Simulation summary

V dissolved in Ru2Al3 [I4/mmm, tetragonal] (chemical potentials bounded by the elemental phases or spontaneous vacancy formation, competing compounds not considered) was studied in PBEsol on r2SCAN geometries (remark: the same calculation in r2SCAN missed its lab check), where its equilibrium activation energy Q for diffusion via Al vacancies in the Ru-rich limit, measured from its lowest-energy site equals 2.92 eV and its activation energy for Al-vacancy-mediated diffusion at equilibrium under Al-rich conditions, referenced to the most stable site equals 4.74 eV.

a Ga vacancy near the interface between Al2O3 and GaN(0001) (3.4 Å deep in GaN, interface 1, Ga-face (0001) GaN/Al2O3) was studied in r2SCAN meta-GGA (remark: one site in one model; a metastable level in HSE06; the defect moves or rebonds away from this site; includes a wider rearrangement of the stack; the same calculation in HSE06 missed its lab check), where its ε(+1/0) − E_VBM, GaN equals 0.33 eV.